## (100)-oriented Si0.5Ge0.5 with a bare surface (tilted dimers, p(2×2) superstructure), F atom (in F3S; bonded to S; F-S 1.75 Å; one of 2 alike) of reacted SF6 (split into F3S (on Ge), F (on Ge) and 2 × F (on Si)), surface concentration Γ = 0.82 nm⁻²
PBEsol ΔSCF on r2SCAN+rVV10 geometries results
remark: not checked against measurements; one random arrangement of the alloy; other products may be lower
core-level F 1s binding-energy shift (relative to F bonded to S in gaseous SF6): -5.78 eV